Calculated properties

Compound; Space group; Case; Method; Transverse speed of sound in a polycrystal [km/s]; Elastic Debye temperature [K]
SrPdAs2O6; R3m; -; r2SCAN; 2.357; 307.6
Cr₃FeCo₄; P2₁/m; -; MEAM (force field); 2.363; 353.7
EuCo4P3; P4/mmm; on the lattice of EuCu4P3; r2SCAN; 2.830; 372.8
Ti₂FePd₉; P4/mmm; -; PBEsol; 2.921; 400.1